DFT results

Formula; Symmetry; Functional; Result
Rb2SiS4; C2/m, No. 12; r2SCAN+rVV10; "average Bader charge of Rb 0.84 e; average Bader charge of Si 2.68 e; average Bader charge of S -1.09 e"
FeC6O2N6H8; C2/m, No. 12; r2SCAN+rVV10; "average Bader charge of Fe 1.59 e; average Bader charge of C 1.31 e; average Bader charge of O -1.21 e; average Bader charge of N -1.43 e; average Bader charge of H 0.20 e"